DFT results

Q: What does PBEsol give for Al₅As₃Se₃ (space group Pmm2) (at 1 GPa)?
A: The volume is 23.4 Å³/atom.

Q: What does PBEsol give for V₃Ta₃N₁₀ (space group Amm2) (+1% biaxial strain in the (001) plane, other dimensions held)?
A: The electron effective mass is 0.56 m_e.